Ta₂Mo in P3̄m1, trigonal, Nb_{Ta} center (next to 6 Mo and 2 Ta), sublattice concentration 1/24 by SCAN+rVV10 → electronic density of states near the Fermi level (within about 0.4 eV) 0.956 states/eV per atom
AlB2-type TiB2 in P6/mmm, Bi substituting for Ti, 1 in 8 by HSE06 hybrid DFT → electronic density of states near the Fermi level (within about 0.4 eV) 0.168 states/eV per atom
La₂MnRh₄Ge₃ in P4̄m2, tetragonal, neutral v_{Rh} center (site 2 of 3), 30-atom supercell by r2SCAN meta-GGA (remark: not the ground state) → electronic density of states near the Fermi level (within about 0.4 eV) 0.575 states/eV per atom, spin polarization near EF -4.60 %, net spin magnetisation per cell 12.25 μB, maximum local spin moment 4.032 μB
WTiSi3C5 in P3m1, N substituting for C (next to 1 Si and 3 Ti), 1 in 20 by LAK (remark: doubtful: the cells may differ in a second way, such as a distortion that only some of them made, so their differences needn't come from the stated change) → electronic density of states near the Fermi level (within about 0.4 eV) 0.274 states/eV per atom